| Formula | System | Method | Remark | ⁶⁷Zn NMR quadrupolar coupling parameter C_Q [MHz] | Electric field gradient asymmetry parameter |
|---|---|---|---|---|---|
| reduced-density amorphous InGaZnO4 (ρ = 5.53 g cm⁻³) | Zn atom (bonded to 4 O at 1.87 to 2.12 Å), non-defective cell, melt-quench realization 5 | r2SCAN | such values missed their lab check; a learned potential made the glass | -23.9 | 0.67 |